First-principles data

single Pb atom on freestanding 1H-WSe<sub>2</sub> monolayer with one Se vacancy in the top Se layer, where it lands from below by r²SCAN+rVV10 => net Bader charge of Pb 0.20 e, Hirshfeld moment on Pb 1.46 μ_B, total spin moment M<sub>tot</sub> 2 μ_B, distance of closest approach between Pb and Se atoms 2.79 Å
one Pb atom on free-standing monolayer 1H-WS2 with one S vacancy in the upper face, where it lands from below by r²SCAN+rVV10 => net Bader charge of Pb 0.68 e, Hirshfeld moment on Pb 0.73 μ_B, total spin moment M<sub>tot</sub> 0 μ_B, distance of closest approach between Pb and S atoms 2.75 Å